We ran r2SCAN on ZrTc2 (space group P63/mmc) and found that its CIE 1976 lightness is 83, its CIE 1976 a* coordinate is 3, its CIELAB b* is 2 and its CIELAB chroma is 3.
When Zr4AlC3 (space group P63/mmc) is calculated with r2SCAN, the CIE 1976 lightness is 74, the CIE 1976 a* coordinate is 3, the CIELAB b* is 2 and the CIELAB chroma is 3.
When MnPd7Sb2 (space group I4/mmm) is calculated with r2SCAN, the CIE 1976 lightness is 81, the CIE 1976 a* coordinate is 0.00, the CIELAB b* is 3 and the CIELAB chroma is 3.
We ran r2SCAN on CaY2Cu (space group P4/mmm) and found that its CIE 1976 lightness is 82, its CIE 1976 a* coordinate is -4, its CIELAB b* is 13 and its CIELAB chroma is 13.
We ran r2SCAN on Ag5Sc4Sr (space group P4/mmm, no. 123) and found that its CIE 1976 lightness is 70, its CIE 1976 a* coordinate is 5, its CIELAB b* is 4 and its CIELAB chroma is 6.
When Ru5MoZr6 (space group Cmmm, no. 65) is calculated with r2SCAN, the CIE 1976 lightness is 79, the CIE 1976 a* coordinate is 0.00, the CIELAB b* is 1 and the CIELAB chroma is 1.
We ran r2SCAN on Ir5TaTi4 (space group P4/mmm, no. 123) and found that its CIE 1976 lightness is 79, its CIE 1976 a* coordinate is -1, its CIELAB b* is -3 and its CIELAB chroma is 3.
We ran r2SCAN on NdIr2Si2 (space group I4/mmm) and found that its CIE 1976 lightness is 72, its CIE 1976 a* coordinate is 5, its CIELAB b* is 1 and its CIELAB chroma is 5.
When Pd4Ag4Au (space group I4/mmm) is calculated with r2SCAN, the CIE 1976 lightness is 81, the CIE 1976 a* coordinate is 0.00, the CIELAB b* is 5 and the CIELAB chroma is 5.
We ran r2SCAN on B2 ZnLu and found that its CIE 1976 lightness is 77, its CIE 1976 a* coordinate is -1, its CIELAB b* is 2 and its CIELAB chroma is 2.
When SrRhB2O6 (space group R-3, no. 148) is calculated with r2SCAN, the CIE 1976 lightness is 47, the CIE 1976 a* coordinate is 1, the CIELAB b* is -4 and the CIELAB chroma is 4.
We ran r2SCAN on Pt5NiFe4 (space group P4/mmm, no. 123) and found that its CIE 1976 lightness is 83, its CIE 1976 a* coordinate is -2, its CIELAB b* is -1 and its CIELAB chroma is 2.
When ordered SrIn0.5Al0.5 (space group Amm2, no. 38) is calculated with r2SCAN, the CIE 1976 lightness is 76, the CIE 1976 a* coordinate is 0.00, the CIELAB b* is -1 and the CIELAB chroma is 1.
When ordered BaGa0.5Al3.5 (space group P-4m2, no. 115) is calculated with r2SCAN, the CIE 1976 lightness is 82, the CIE 1976 a* coordinate is 0.00, the CIELAB b* is -4 and the CIELAB chroma is 4.
When Au7Ca3Si4 (space group Imm2, no. 44) is calculated with r2SCAN, the CIE 1976 lightness is 77, the CIE 1976 a* coordinate is 2, the CIELAB b* is -1 and the CIELAB chroma is 3.
We ran r2SCAN on PtDySi (space group Pnma, no. 62) and found that its CIE 1976 lightness is 72, its CIE 1976 a* coordinate is 1, its CIELAB b* is 5 and its CIELAB chroma is 5.
We ran r2SCAN on Nb4MoIr5 (space group P4/mmm) and found that its CIE 1976 lightness is 81, its CIE 1976 a* coordinate is -3, its CIELAB b* is -2 and its CIELAB chroma is 4.
When PdMoNb14 (space group P4/mmm, no. 123) is calculated with r2SCAN, the CIE 1976 lightness is 84, the CIE 1976 a* coordinate is 1, the CIELAB b* is 6 and the CIELAB chroma is 6.
When ZnIrNiTa (space group I-4m2, no. 119) is calculated with r2SCAN, the CIE 1976 lightness is 80, the CIE 1976 a* coordinate is -3, the CIELAB b* is 1 and the CIELAB chroma is 3.
When AlRh4Si3 (space group R3, no. 146) is calculated with r2SCAN, the CIE 1976 lightness is 71, the CIE 1976 a* coordinate is 0.00, the CIELAB b* is -5 and the CIELAB chroma is 5.
When RhNiTa2 (space group P4mm, no. 99) is calculated with r2SCAN, the CIE 1976 lightness is 79, the CIE 1976 a* coordinate is 3, the CIELAB b* is -4 and the CIELAB chroma is 5.
When In2RhMg (space group Cmcm, no. 63) is calculated with r2SCAN, the CIE 1976 lightness is 77, the CIE 1976 a* coordinate is 5, the CIELAB b* is 3 and the CIELAB chroma is 6.
When MoNi5Cu2 (space group I4/mmm) is calculated with r2SCAN, the CIE 1976 lightness is 86, the CIE 1976 a* coordinate is 0.00, the CIELAB b* is 2 and the CIELAB chroma is 2.
When Cu3Ag (space group C2/c) is calculated with r2SCAN, the CIE 1976 lightness is 86, the CIE 1976 a* coordinate is 2, the CIELAB b* is 10 and the CIELAB chroma is 10.
When Pd3SrP (space group P4mm, no. 99) is calculated with r2SCAN, the CIE 1976 lightness is 75, the CIE 1976 a* coordinate is 1, the CIELAB b* is -2 and the CIELAB chroma is 2.
When NpBi (space group Fm-3m) is calculated with r2SCAN+rVV10, the CIE 1976 lightness is 68, the CIE 1976 a* coordinate is 1, the CIELAB b* is -1 and the CIELAB chroma is 1.
When Mg3Pt12Zn (space group P4/mmm) is calculated with r2SCAN, the CIE 1976 lightness is 85, the CIE 1976 a* coordinate is -4, the CIELAB b* is 0.00 and the CIELAB chroma is 4.
When La2Rh3GeSi4 (space group P-4m2) is calculated with r2SCAN, the CIE 1976 lightness is 74, the CIE 1976 a* coordinate is 3, the CIELAB b* is 1 and the CIELAB chroma is 3.
When Sc8P3NSe3 (space group R-3m, no. 166) is calculated with r2SCAN, the CIE 1976 lightness is 59, the CIE 1976 a* coordinate is 5, the CIELAB b* is -6 and the CIELAB chroma is 8.
We ran r2SCAN on Rh5VTi2 (space group Pbam, no. 55) and found that its CIE 1976 lightness is 81, its CIE 1976 a* coordinate is 1, its CIELAB b* is -3 and its CIELAB chroma is 3.
We ran r2SCAN+rVV10 on Rh2TaTe6 (space group C2/m, no. 12) and found that its CIE 1976 lightness is 75, its CIE 1976 a* coordinate is 1, its CIELAB b* is 0.00 and its CIELAB chroma is 1.
When Pd4ZrSb (space group Cmmm, no. 65) is calculated with r2SCAN, the CIE 1976 lightness is 76, the CIE 1976 a* coordinate is 1, the CIELAB b* is 0.00 and the CIELAB chroma is 1.